Computed values

## monoclinic YMgB5O10 (P21/c)
r²SCAN results
splitting of the top two valence bands: 0.00 eV

## BaY4Si5O17 (P21/m)
r²SCAN results
splitting of the top two valence bands: 0.00 eV

## RbInH2 (Pnma)
r²SCAN results
splitting of the top two valence bands: 0.00 eV

## rhombohedral SrZnAsBr (R-3m)
r2SCAN+rVV10 results
splitting of the top two valence bands: 0.00 eV

## monoclinic Rb6AgCl5 (C2/m)
r2SCAN+rVV10 results
splitting of the top two valence bands: 2.52 eV

## monoclinic In2WO6 (P2/c)
r²SCAN results
splitting of the top two valence bands: 0.00 eV

## monoclinic Na3Cd2AuO6 (C2/m)
r²SCAN results
splitting of the top two valence bands: 0.14 eV

## trigonal CaCd(OH)2Cl2 (P3m1)
r2SCAN+rVV10 results
splitting of the top two valence bands: 0.00 eV